First-principles data

r2SCAN+rVV10 run on Si(111) bearing one Cl per top Si atom, following adsorption of 3.5 Cl per nm², surface area of 1.15 nm² per cell (remark: a rebuilt layer, which a real surface needn't reach; from a provisional projection) finished: mean ICOHP of the intact back bonds to Si before the modification (lifted surface Si bonded to 1 Cl of the added atoms) = -5.52 eV, mean ICOHP of the intact back bonds to Si after the modification (lifted surface Si bonded to 1 Cl of the added atoms) = -5.18 eV